| compound | symmetry | case | functional | remark | result |
|---|---|---|---|---|---|
| TiWBr6 | P4_2/m | - | r2SCAN+U | - | degree of spin polarisation of a current flowing in the best direction 0.0 %; largest altermagnetic band splitting 0.00 eV; mean altermagnetic spin-splitting energy ⟨ΔE⟩ 0.000 eV; stabilization energy of the best altermagnetic state over the best non-altermagnetic state -0.4 meV per magnetic atom |
| YMgCo2Ni2 | Imm2 | - | r²SCAN | - | maximum magnetic moment on an individual atom 1.63 μ_B; spontaneous magnetization 0.46 T; spin polarization ratio at the Fermi energy (absolute value) 14 %; energetic preference for ferromagnetism over the lowest-lying alternative ordering 33 meV per magnetic atom |
| wurtzite AlN | P63mc | - | PBE | - | net magnetic moment μ 0.00 μB/atom |
| VBe2 | Fd-3m | - | r²SCAN | - | heat of formation -0.24 eV atom⁻¹ |
| CrVO3 | R-3 | transition: Néel | r2SCAN+U fit to orders | - | Néel temperature in the mean-field approximation from a fit to the energies of magnetic configurations 216 K; Weiss temperature θ from a fit to spin-configuration energies -48 K; spin-wave bandwidth from exchange constants fitted to magnetic orderings 58 meV; spin-wave velocity vsw from exchange constants fitted to different magnetic orders 7.1 km s⁻¹ |
| RhTe6Br3 | R-3c | - | r2SCAN+rVV10 | - | net magnetic moment μ 0.00 μB/atom |
| Ca2MgIr3 | P63/mmc | - | r²SCAN | the magnetic order is undecided | maximum magnetic moment on an individual atom 0.17 μ_B; spontaneous magnetization 0.05 T; spin polarization ratio at the Fermi energy (absolute value) 44 %; energetic preference for ferromagnetism over the lowest-lying alternative ordering 1.2 meV per magnetic atom |
| Y2Pt2Bi | P4/mbm | - | PBE | - | atomic volume 23.1 Å3/atom |